Compound  Symmetry  Theory  Remark  Formation energy [eV per atom]
RbCsGe₂Cl₆  P4/mmm, No. 123  MACE-MPA-0 (machine-learned potential)  -  -1.43
Ga₂InP₂As  Imm2, No. 44  DFT-PBEsol  -  -0.29
Ag₄Te₃  R3̄m, No. 166  PET-OMat-S (machine-learned potential)  -  -0.02
ZrV2N3  I4/mmm  DFT-r2SCAN  -  -1.33
AlGa₂In₃As₆  P3m1, No. 156  PET-OMat-S+D3(BJ) (machine-learned potential)  -  -0.21
TiZn2  I4/mmm  DFT-PBEsol  -  -0.20
MnCuF4  Cmmm  DFT-r2SCAN  doubtful: it includes the strain energy of another functional's geometry  -2.35
Ti2W3Cu  C2  PET-OMAD-S (machine-learned potential)  -  0.21